formula  space group  system  method  remark  result
wurtzite aluminium nitride  -  Sb atom occupying a N lattice site (Sb_N), charge +2, spin 1, about Cs symmetry, nucleus: Al with 4 N at 1.87 to 2.04 Å, 1 Sb at 2.56 Å and 3 Al at 2.57 to 2.58 Å, 2.56 Å from the atom with the most spin  DD-PBE0 on HSE06 geometries  -  quadrupole coupling eQVzz/h of ²⁷Al 11.1 MHz; net spin on the atom (in its Voronoi cell) 0.062 electrons
alpha-aluminum(III) oxide  #167  interstitial Ta (Ta_i), charge +1, spin 1, about S6 symmetry, nucleus: Al with 6 O at 1.83 to 1.98 Å, 3.69 Å from the atom with the most spin, mean of 6 alike  PBEsol on HSE06 geometries  the sign means little, as η is near 1  quadrupole coupling eQVzz/h of ²⁷Al 3.06 MHz